optB88-vdW gives BaPbTi2O6 (R3m) (remark: doubtful: the cell and its end members may not have kept one structure) a formation energy referenced to the R3m phases of BaTiO3 and PbTiO3 of 0.520 meV atom⁻¹.